DFT results

r2SCAN predicts that rhombohedral samarium oxyfluoride (remark: 4f moments left out) has a magnetic moment of 0.0 μB per atom.
r2SCAN gives Ta2Ti2O9 (C2/m) a bulk elastic modulus of 118 GPa.
Boltzmann equation in PET-MAD, on a structure that the potential relaxed and DFT didn't gives SnIn3MgYN6 (P2_1) (temperature: 300, grain: 50) a κC/(κP + κC) at 300 K (phonon BTE, ML potential) of 1.00 %, a 4-phonon scattering normalised by total scattering for heat-transporting modes at 300 K (phonon Boltzmann equation, MLFF) of 4.0 %, a Λ at κ_cum/κL = 0.5 (MLP-based phonon BTE, 300 K) of 174.1 nm, a MLIP lattice thermal conductivity in the a direction at 300 K from the phonon BTE of 26.63 W/mK, a MLIP-BTE κl ∥ b at 300 K of 28.06 W/mK and a lattice contribution to the c-axis thermal conductivity at 300 K from Boltzmann transport theory with a machine learning potential (MLP) of 21.37 W/mK.
r2SCAN gives VTcN4H4 (Pmma) a computed direct band gap of 1.70 eV.
Boltzmann equation in PET-OMat, on a structure that the potential relaxed and DFT didn't gives CuIr4Ti4Li3Si4 (P-43m) (temperature: 300) an average phonon thermal conductivity at 300 K from Boltzmann transport with an ML potential of 5.79 W/mK, a BTE-calculated κ_latt in the direction of easiest heat flow at 300 K (ML interatomic potential) of 5.79 W/mK, a lattice contribution to the thermal conductivity at 300 K, minimized over direction (Boltzmann equation, ML interatomic potential) of 5.79 W/mK, a κL anisotropy (max/min) at 300 K from the phonon BTE with an ML potential of 1.00, an average isotopically pure lattice thermal conductivity at 300 K (BTE, machine-learning potential) of 5.97 W/mK and a mean ratio of phonon linewidth to phonon frequency at 300 K from the Boltzmann equation with MLIP force constants of 1.00 %.
r2SCAN+rVV10 gives HgCu2SiTe3Se (Cm) a bulk elastic modulus of 59 GPa.
r2SCAN predicts that Mo3Nb5 (Im-3m) has a formation enthalpy of -0.1 eV/atom.
r2SCAN predicts that Fe2BaN2 (Cmmm) has a formation enthalpy of -0.1 eV/atom.
r2SCAN predicts that RbCo5S8 (C2/m) has a magnetic moment of 0.0 μB per atom.
r2SCAN gives the (121) surface of RuP4 (P21/c) an E_surf of 1.2 J/m^2.
r2SCAN+rVV10 predicts that Be2PoTe (I-42d) has a shear elastic modulus of 39 GPa and an E-modulus of 95 GPa.
AMSET without the carriers' screening of phonons (r2SCAN's bands fitted to HSE06's, with spin-orbit coupling) predicts that Th3P4-type Th3As4 (temperature: 600, bands: hse06, carriers: holes, doping: 19) has a μh (AMSET, 600 K) of 42 cm²/(V s), an AMSET hole mobility along the second-best axis at 600 K of 42 cm²/(V s), a polar optical phonon (POP) fraction of intrinsic hole scattering at 600 K of 94 %, a 1/τ_POP (holes, pure crystal, 600 K) of 64.6 per ps, a hole mobility at p = 10¹⁹ cm⁻³ and 600 K (AMSET) of 38 cm²/(V s) and a σ (p = 10¹⁹ cm⁻³, 600 K, AMSET) of 63 S/cm.